TASK run on Si vacancy with N in place of C beside it near the interface of nitrided SiO2 on the polar faces of 4H-SiC, 3.2 Å into the 4H-SiC from interface 1, the Si face, (0001), of 4H-SiC against nitrided SiO2 (remark: one site in one model; one charge is only metastable; includes a wider rearrangement of the stack; a broken-symmetry spin state; the same calculation in HSE06 missed its lab check) finished: position of the +1/0 charge transition level relative to the valence-band maximum of 4H-SiC = -0.01 eV